{"formula": "breakdown of CCH2CH2CCCHCHC already adsorbed on ruthenium (0001) into CCH2CH2C* and CCHCHC*", "xc": "optB88-vdW//rev-vdW-DF2", "remark": "not checked against measurements", "surface reaction energy ΔE, each adsorbate in its own cell [eV]": -0.41}